First-principles data

crystal	system	method	remark	result
Al(N(CH3)2)(dmap) adsorbed on Al/Ni-terminated NiAl(110)	dmap: 1-dimethylamino-2-propoxide	r²SCAN+rVV10//rev-vdW-DF2	the same calculation in rev-vdW-DF2 missed its lab check	formation energy with Al(s), CH4(g), H2O(g), NH3(g) and H2(g) as reference species 2.98 eV
CH3C(C)CH/Ru(10-15)	-	RPBE//rev-vdW-DF2	the same calculation in rev-vdW-DF2 missed its lab check	E_form using CH4 gas and H2 gas as references 3.89 eV
CH2NCH2/Ir(111)	-	optB88-vdW//rev-vdW-DF2	the same calculation in rev-vdW-DF2 missed its lab check	ΔE_form with CH4, NH3 and H2 gases as the energy reference 1.85 eV
cyclo[CH2CH2CH2CHCHCH]* on Si-terminated Mo5Si3(110)	-	RPBE//rev-vdW-DF2	the same calculation in rev-vdW-DF2 missed its lab check	E_form using CH4 gas and H2 gas as references 6.55 eV
Mo(C6H6) on Mo(110) with 10.7 preadsorbed O atoms per nm²	surface cell area 1.12 nm²	optB88-vdW//rev-vdW-DF2	the same calculation in rev-vdW-DF2 missed its lab check on clean surfaces; the layer has a lower arrangement that the search missed	formation energy with Mo(s), CH4(g) and H2(g) as reference states 5.49 eV
Al(Me-amd)I adsorbed on Al-terminated θ-CuAl2(001)	Me-amd: N,N'-dimethylacetamidinate	r²SCAN+rVV10//rev-vdW-DF2	the same calculation in rev-vdW-DF2 missed its lab check	formation energy with Al(s), CH4(g), NH3(g), HI(g) and H2(g) as reference species 1.18 eV
F at an interstitial site in low-density amorphous InGaZnO4, ρ = 4.75 g cm⁻³	fluoride site at q = -1, bond lengths F–In 2.14 and 2.22 Å, F–Ga 2.34 Å, EF at the CBM, relative to ½F2	HSE06 (relaxed in HSE06)	a learned potential made the glass; not checked against measurements; one site in one model	formation energy of the defect in the -1 charge state -3.87 eV
CHCHCCH/Cu(111)	-	r²SCAN+rVV10//rev-vdW-DF2	the same calculation in rev-vdW-DF2 missed its lab check	E_form using CH4 gas and H2 gas as references 6.42 eV
SiH2F adsorbed on the Si-terminated (10-11) surface of hexagonal MoSi2	-	optB88-vdW//rev-vdW-DF2	the same calculation in rev-vdW-DF2 missed its lab check; the surface itself rearranges; a pose with a barely broken bond is lower; some starts fell apart, so it may be short-lived	ΔE_form with HF, SiH4 and H2 gases as the energy reference -1.79 eV
amorphous gallium zinc oxide (1:5 Ga:Zn) with one O replaced by N	n-type limit (EF at the CBM), ½N2 and ½O2 reservoirs, O site with pre-defect bonds to Zn of 1.89, 1.94, 1.96 and 2.19 Å	r²SCAN	a learned potential made the glass; not checked against measurements, and a related check on crystals missed; a single hole may be bound too weakly; one site in one model	formation energy of the defect in the 0 charge state 4.24 eV
CH2CCHC/Rh(111)	-	r²SCAN+rVV10//rev-vdW-DF2	the same calculation in rev-vdW-DF2 missed its lab check; the slab's lower magnetic state isn't used	E_form using CH4 gas and H2 gas as references 4.16 eV
oxygen interstitial defect in a-In-Ga-O, In/Ga = 2/1	at a site where it rests at charge 0 as a peroxide ion, with O bonded to In at 2.26 Å, In at 2.35 Å, and O bonded to Ga at 1.93 Å, In at 2.21 Å, In at 2.40 Å, Fermi level at the conduction band minimum, against ½O2	HISS	a learned potential made the glass; not checked against measurements, and a related check on crystals missed; one site in one model; includes a lasting rearrangement of the glass	formation energy of the defect in the -2 charge state -2.30 eV
V_O defect in the interface region of a-SiO2 on a-InGaZnO4	a-InGaZnO4 side, 1.3 Å from interface 1, local coordination 1 Ga + 2 In, Fermi level at the valence band maximum of a-InGaZnO4, O2 molecule reference	HSE	one site in one model; not converged with the cell's size; a lower structure may be missing; not checked against measurements	formation energy, charge state +2 -1.97 eV
molecule of N2 occupying an interstice in an amorphous oxide of In and Zn in the atomic ratio 5:1	at a void-edge site hosting molecular N2 at q = 0, neither N coordinated to a metal, EF = EC, N2 gas reference	HISS	a learned potential made the glass; not checked against measurements; without dispersion; one site in one model	formation energy of the defect in the 0 charge state 0.66 eV
O2_i molecule in a-In-Ga-Zn-O at an In:Ga:Zn atomic ratio of 2:1:2	void-adjacent site, q = 0 geometry: triplet O2, no metal bond on one O, d(O–Zn) = 2.32 Å for the other, EF = E_CBM, referenced to gas-phase O2	HSE	a learned potential made the glass; not checked against measurements, and a related check on crystals missed; without dispersion; one site in one model	formation energy of the defect in the 0 charge state 1.42 eV; formation energy of the defect in the -2 charge state 0.17 eV
CH2NH2 on the mixed aluminum/cobalt-terminated CoAl (110) surface	-	optB88-vdW//rev-vdW-DF2	the same calculation in rev-vdW-DF2 missed its lab check	ΔE_form with CH4, NH3 and H2 gases as the energy reference 0.54 eV